We ran DFT (LDA) on Bi2BaS4 (R-3m) (on the lattice of SrBi2S4) and found that its lowest optical phonon at the zone centre (negative if imaginary) is 40.37 cm⁻¹. When Mg2BaCs2S4 (C2/m) is calculated with PET-OMAD-S (machine-learned potential), the lowest optical phonon at the zone centre (negative if imaginary) is 37.51 cm⁻¹. We ran DFT-PBEsol on chromium(II) sulfide (P6_3/mmc) (remark: not the ground state) and found that its lowest optical phonon at the zone centre (negative if imaginary) is 190.3 cm⁻¹. We ran DFT-PBEsol on germanium nitride (I-43d) and found that its lowest optical phonon at the zone centre (negative if imaginary) is 141.9 cm⁻¹. When In2Pt (Fm-3m) (+0.75% uniaxial strain along [110]) is calculated with DFT-HSE06, the lowest optical phonon at the zone centre (negative if imaginary) is 133.8 cm⁻¹. When CuAg (P4/nmm) is calculated with DFT-r2SCAN, the lowest optical phonon at the zone centre (negative if imaginary) is 87.85 cm⁻¹. We ran PET-OMat-S (machine-learned potential) on In2AlAsSb2 (P3m1) (+2% biaxial strain in the (0001) plane) and found that its lowest optical phonon at the zone centre (negative if imaginary) is 20.99 cm⁻¹. When YCo2Si2 (I4/mmm) (on the lattice of CaCo2Si2) is calculated with DFT-PBEsol, the lowest optical phonon at the zone centre (negative if imaginary) is 170.8 cm⁻¹. We ran DFT-PBEsol on α-quartz silica (+2% biaxial strain in the (0001) plane) and found that its lowest optical phonon at the zone centre (negative if imaginary) is 108.1 cm⁻¹, its mean lattice thermal conductivity at 300 K is 3.538 W/(m K), its lattice thermal conductivity across the c axis at 300 K is 3.040 W/(m K), its lattice thermal conductivity along the c axis at 300 K is 4.536 W/(m K) and its mean lattice thermal conductivity at 300 K with a single isotope of each element is 3.545 W/(m K). Experimentally, unstrained SiO2 (quartz, P3121) has a thermal conductivity of 7.69 W/(m K), a thermal conductivity of 6.23 W/(m K) (single crystal, in the basal plane, 300 K) and a thermal conductivity of 13 W/(m K) (single crystal, along c, 298 K). We ran DFT-r2SCAN on K3Rb3OTe2 (Fmm2) and found that its lowest optical phonon at the zone centre (negative if imaginary) is 27.97 cm⁻¹, its mean electronic relative permittivity is 3.830 and its long-wavelength refractive index (mean over directions) is 1.957. When ScGe2NbO8 (I-4) is calculated with CAM-B3LYP, the lowest optical phonon at the zone centre (negative if imaginary) is 171.5 cm⁻¹. When Ga4In3PAs6 (Cm) is calculated with PET-OMat-S (machine-learned potential), the lowest optical phonon at the zone centre (negative if imaginary) is 44.87 cm⁻¹.